With r²SCAN+SOC, we obtain for K₃HfTa₂O₉ in P3̄m1 a density of states within about 0.4 eV of the Fermi level of 0.402 states/eV per atom.

Calculations on a neutral O monovacancy (VO) in Hg₂NiTeO₆ in R3̄ (40-atom cell) with B3LYP (remark: not the ground state) yield a calculated widest gap near the Fermi level of 1.583 eV, a calculated gap between filled and empty levels of 1.583 eV, a net spin moment of the cell of 8 μB and a largest spin moment on one atom of 1.738 μB.

With r²SCAN+SOC, we obtain for a SrRhSn(100) slab in P4/nmm (13.4 Å film) a density of states within about 0.2 eV of the Fermi level of 0.599 states/eV per atom.

Calculations on TiSnSe₄ in P1̄ with optB88-vdW (remark: doubtful: the cell's symmetry or starting geometry may have kept it from a lower structure) yield a density of states within about 0.4 eV of the Fermi level of 0.357 states/eV per atom.

Calculations on a film with its surfaces parallel to the (100) planes of HfZrCoAs (about 10 Å thick (on the ordered crystal's own axes)) with r²SCAN yield a work function of 4.1 eV.

With r²SCAN-L, we obtain for La₃BiIn₄O₁₂ in Pm (remark: doubtful: it includes the strain energy of another functional's geometry) an energy of mixing from BiInO3 and LaInO3 in the Pnma structure of 1.854 meV/atom.

Calculations on H₂CuFe₂As₂O₁₀ in P1̄ with r²SCAN+rVV10 (remark: not the ground state) yield a largest spin moment on one atom of 4.034 μB.

Calculations on a hcp Er(101̄0) slab (6.1 Å film) with r²SCAN (remark: doubtful) yield a surface energy of 0.6 J/m2.

With r²SCAN, we obtain for TaW₃S₇Se in Cm a density of states within about 0.4 eV of the Fermi level of 0.248 states/eV per atom.

With r²SCAN+D3(BJ), we obtain for Sn2PtS6 in C2/m a volume of 22 Å³/atom.

With HSE, we obtain for the (100) surface of CoSi in P21/c (7.6 Å film) a work function of 4.6 eV. Measurements on CoSi (P213) find a work function of 4.87 eV (polycrystal).

Calculations on a Ba₂SbSnP(100) slab in P2₁/m (14.7 Å film) with GW (G0W0@r²SCAN) yield a calculated smallest direct gap of 1.235 eV.

Calculations on a HCoO₂(101̄0) slab in R3̄m (4.1 Å film) with r²SCAN+rVV10 yield a surface energy of 2.6 J/m2.

Calculations on a film with its surfaces parallel to the (110) planes of CaSnO₃ (about 12 Å thick (on the ordered crystal's own axes), with Sr for the outermost Ca) with HISS (remark: doubtful: the cells may differ in a second way, such as a distortion that only some of them made, so their differences needn't come from the stated change) yield an ionization energy of 6.8 eV.

With MS0, we obtain for a RuSn₄(110) slab in Ccce (11.0 Å film) (remark: doubtful: it includes the strain energy of another functional's geometry) a surface energy of 0.9 J/m2.

Calculations on the (010) surface of MgZrNi2 in Amm2 (5.0 Å film) with PBEsol+DMFT yield a largest lasting moment of a d shell in the paramagnet of 0.107 μB, a largest instantaneous moment of a d shell of 1.015 μB and a mass enhancement of the quasiparticles of 1.220.

Calculations on the neutral C self-interstitial (Cᵢ) in Sn₅Ge₆C in Cm (36-atom cell) with BEEF-vdW yield a density of states within about 0.4 eV of the Fermi level of 0.126 states/eV per atom.

Calculations on an As-for-N substitution (AsN) (site 2 of 2) in beta-Ta₂N (1 in 9) with GGA-PBEsol yield a density of states within about 0.4 eV of the Fermi level of 0.400 states/eV per atom.

Calculations on Ti₂NbC₂N in I4mm with r²SCAN yield an energy of formation of -1.2 eV/atom.

With r²SCAN, we obtain for Na₂Nb₂Se₃S in P3m1 a lattice constant a of 3.526 Å and a lattice constant c of 14.68 Å.

With r²SCAN, we obtain for Ga₃Al₂As₅ in I4̄m2 an energy of formation of -0.5 eV/atom.

With PET-OMat-S (machine-learned potential), we obtain for MnAlSi in Pnma an energy of formation of -0.4 eV/atom.

With GGA-PBEsol, we obtain for FrNaH₂ in P4/nmm a hole mass (harmonic mean over directions) of 1.433 m_e, a shear modulus (Hill average) of 7.06 GPa, a Young's modulus (Hill average) of 18.21 GPa, an elastic constant C11 of 22.34 GPa and an elastic constant C12 of 19.80 GPa.

With MACE-MPA-0 (machine-learned potential), we obtain for a layered antiperovskite Na₄OI₂(100) slab (6.9 Å film) a surface energy of 0.3 J/m2.